DFT results

DFT-PBEsol predicts that CsZnAgSe2 (space group Cmme) has a ΔEf of -0.71 eV per atom. DFT (r2SCAN) gives RhPtCu2Te8 (space group C2/m) a ΔEf of -0.24 eV per atom. PET-MAD-S 1.6+D3(BJ) (machine-learned potential) gives HgZn5Te6 (space group P3m1) a ΔEf of -0.49 eV per atom. PET-OMat-S (machine-learned potential) predicts that ordered In0.2Ga0.4Al0.4P (space group Cm) has a ΔEf of -0.46 eV per atom.